MACE-MPA-0 (machine-learned potential) gives TiZrPbSrO6 (space group P4mm, no. 99) an E_form of -2.9 eV/atom.
DFT (PBEsol) gives AgSbSe2 (space group P3m1, no. 156) an E_form of 0.0 eV/atom. When AgSbSe2 (Fm-3m) is measured, the formation enthalpy is -91 kJ/mol (298 K, EMF).
r2SCAN+SOC predicts that AlInC (space group F-43m, no. 216) has an E_form of 1.2 eV/atom.
DFT (LDA) predicts that PtTaSe4 (space group P2/m, no. 10) (remark: doubtful: it includes the strain energy of another functional's geometry) has an E_form of -0.5 eV/atom.
DFT (PBE) predicts that AuCuTe (space group Cmcm, no. 63) (remark: doubtful: it relaxed to a cell whose proportions differ from the given one's by over 8%) has an E_form of 0.1 eV/atom.
PET-OMat-S (machine-learned potential) gives Mo7NbN8 (space group P3m1, no. 156) an E_form of -0.6 eV/atom.
rev-vdW-DF2 gives Ga2Ge2Se2S3 (space group P3m1, no. 156) an E_form of -0.4 eV/atom.
PET-MAD-S 1.6+D3(BJ) (machine-learned potential) gives BiAlSe2Te (space group R3m) an E_form of -0.5 eV/atom.
DFT (PBE) predicts that Ir3RuO8 (space group R-3, no. 148) has an E_form of -0.8 eV/atom.
SevenNet-l3i5 (machine-learned potential) gives AlNiCoMn (space group P4mm, no. 99) an E_form of -0.4 eV/atom.
DFT (LDA) predicts that AlYSc2N4 (space group Cm, no. 8) (remark: doubtful: it includes the strain energy of another functional's geometry) has an E_form of -2.2 eV/atom.
DFT (PBEsol) predicts that WN2 (space group P63/mmc) has an E_form of -0.7 eV/atom.
PBE+U predicts that V5MoNaO15 (space group Cm, no. 8) has an E_form of -2.3 eV/atom.
DFT (PBEsol) predicts that VB (space group Fm-3m, no. 225) has an E_form of -0.4 eV/atom. Measurements on VB (Cmcm) find a formation enthalpy of -138.49 kJ/mol (298 K).
DFT (PBEsol) gives B2Al3As4Sb (space group Cm, no. 8) an E_form of 0.1 eV/atom.
DFT (PBE) predicts that In2Na2O3Se (space group Imm2, no. 44) has an E_form of -1.3 eV/atom.
PET-OMat-S (machine-learned potential) predicts that Co12WNb3 (space group P4/mmm, no. 123) has an E_form of -0.1 eV/atom.
AM05 predicts that VSiC2 (space group P63mc, no. 186) (remark: doubtful: it includes the strain energy of another functional's geometry) has an E_form of 0.1 eV/atom.
DFT (PBE) gives IrPt (space group P-3m1, no. 164) (remark: doubtful: it includes the strain energy of another functional's geometry) an E_form of 0.1 eV/atom.
optB86b-vdW predicts that Sn3SiC4 (space group P-43m) has an E_form of 0.5 eV/atom.
DFT (PBE) predicts that ordered Sn0.625Si0.375 (space group P3m1, no. 156) (remark: doubtful: it includes the strain energy of another functional's geometry) has an E_form of 0.2 eV/atom.
DFT (LDA) gives MnP-type NiSi (space group Pnma) (remark: doubtful: it includes the strain energy of another functional's geometry) an E_form of -0.6 eV/atom. Experimentally, NiSi (Pnma) has a formation enthalpy of -20.6 kcal/mol (298 K).
PET-OMat-S (machine-learned potential) gives Al2NAs (space group Pm, no. 6) an E_form of -0.6 eV/atom.
DFT (PBE) predicts that TaTlO4 (space group Cmc21, no. 36) has an E_form of -1.9 eV/atom.